DFT results

formula & symmetry & case & functional & remark & valence band maximum below the vacuum level [eV] \\
\hline
GaIn$_4$As$_3$Sb$_2$ (11-20) & R3m, no. 160 & 8.7 Å thick & DFT-PBEsol & - & 4.77 \\
ScSCl & Pmmn, no. 59 & two-dimensional crystal, 3 monolayers & rev-vdW-DF2 & - & 6.89 \\
half-Heusler IrTiAs (110) & - & 4.2 Å thick & DFT-PBEsol & - & 4.08 \\
Sr2SeBr2 & R-3m & sheet, 3 layers & HSE06+D3 & - & 7.37 \\
AlGaAsSb (11-20) & R3m, no. 160 & 4.2 Å thick & HSE03 & - & 5.55 \\
Sn2Se3Te & Pmn21 & sheet, 1 layer & HSE06+D3(BJ) & doubtful & 5.62 \\
Ca$_6$S$_5$ (010) & C2/m, no. 12 & 17.9 Å thick & HISS & - & 3.15 \\
CdSr$_2$PAs (110) & Cmc2$_1$, no. 36 & 12.6 Å thick & DFT-PBEsol & - & 2.85 \\
BeZnTe2 & Pmc21 & (010) surface, 14.3 Å film & DFT-HSE06 & - & 5.54 \\
Al$_4$InPAs$_4$ (010) & Cm, no. 8 & 4.0 Å thick & rMS-RPBEl & - & 5.63 \\
RhFrF$_6$ (11-20) & R-3, no. 148 & 12.0 Å thick & DFT-r2SCAN & - & 7.74 \\
GaIn$_4$P$_4$As (100) & I-4m2, no. 119 & 8.2 Å thick & HISS+SOC & - & 5.75 \\
In5N3P2 & R3m & (11-20) surface, 7.5 Å film & DFT-HSE06 & - & 5.58 \\
lanthanum lutetium oxide (11-20) & P3m1, no. 156 & 5.6 Å thick & DFT-r2SCAN & - & 4.12 \\
AlScY$_2$O$_6$ (11-20) & R-3, no. 148 & 8.2 Å thick & DFT-r2SCAN & - & 6.28 \\
VMnCsCl$_6$ (11-20) & P312, no. 149 & 6.3 Å thick & DFT-HSE06 & - & 7.52 \\
ScBiO3 & P21/c & (001) surface, 3.8 Å film & r2SCAN+rVV10 & - & 6.25 \\
SnCu$_2$Te$_3$ (100) & Imm2, no. 44 & 4.3 Å thick & DFT (LDA) & - & 4.76 \\
AgAuK$_2$O$_4$ (010) & Amm2, no. 38 & 4.3 Å thick & DFT-HSE06 & - & 4.62 \\
ordered InAs$_{0.2}$Sb$_{0.8}$ (010) & Imm2, no. 44 & 11.4 Å thick & DFT-r2SCAN & - & 4.79 \\
Ir$_2$NbYSb$_2$ (010) & Pmn2$_1$, no. 31 & 9.0 Å thick & DFT-HSE06 & - & 3.49 \\
RbFeO6I & P312 & (11-20) surface, 5.0 Å film & DFT-PBEsol & - & 6.37 \\
ZnCdBeTe$_3$ (11-20) & P3m1, no. 156 & 8.5 Å thick & WC & - & 5.34 \\
VMoTaO6 & P-421m & (100) surface, 4.8 Å film & DFT-r2SCAN & - & 5.37 \\
wolframite-type ferrous molybdate (001) & P2/c, no. 13 & 4.9 Å thick & DFT-HSE06 & - & 6.54 \\
SnYCsCl$_6$ (11-20) & P312, no. 149 & 3.6 Å thick & MGGAC & - & 6.73 \\
Na3Ba3PBi2 & P-62m & (10-10) surface, 21.7 Å film & DFT-r2SCAN & - & 2.94 \\
Mo$_3$WSe$_4$Te$_4$ & Cm, no. 8 & two-dimensional crystal, 1 ML & HSEsol & doubtful & 5.92 \\
BaSrCdPBi & Cmc21 & (110) surface, 13.3 Å film & DFT-r2SCAN & - & 2.75 \\
GaSrN (100) & P4/nmm, no. 129 & 3.8 Å thick & mBEEF & - & 2.66 \\
antiferroelectric sodium cyanide (001) & - & 9.7 Å thick & DFT (LDA) & - & 7.18 \\
K$_3$OBr (100) & P4/mbm, no. 127 & 10.9 Å thick & HISS & - & 2.65 \\